1. diamond (C), substitutional aluminum complexed with substitutional oxygen, charge 0, Cs symmetry: r²SCAN mean distance from O to 2 C neighbours (for the defect's O) 1.459 Å, net spin moment 1 μB